Q: What does r²SCAN give for an O atom (bonded to 1 In and 2 Ga; 2.85 Å from the defect) at interstitial H (charge -1; as a hydroxyl; nearest metals Ga at 2.5 Å, Ga at 2.6 Å, Zn at 2.6 Å, Ga at 2.8 Å and Zn at 2.9 Å) in amorphous InGaZnO4 (cooled at 270 K/ps) (remark: not checked against measurements; a learned potential made the glass; it may ionize in a larger cell; metals trap two of the electrons, and in HSE06 such forms are almost never as stable as charge +1; without the cell's charged background, about 0.2 eV higher per unit of positive charge; with the core hole its sign may differ)?
A: The ΔE_B(O 1s, initial state) with respect to the pristine-film O average is 0.13 eV and the O 1s binding energy shift in the initial-state approximation, relative to the same atom without the defect is -0.03 eV.